crystal; symmetry; method; remark; energy of mixing from YGe2 and ScGe2 in the I41/amd structure [meV/atom]
yttrium scandium germanide (YScGe₄); No. 13; vdW-DF2; doubtful: it includes the strain energy of another functional's geometry; 14.33